Calculations on [Mn(H2O)6]²⁺(aq) (octahedral structure, 2S + 1 = 6) with B3LYP-D4/C-PCM with no outer waters yield a shortest Mn–O(aqua) bond length of 2.210 Å and a longest Mn–O(H2O) bond of 2.215 Å.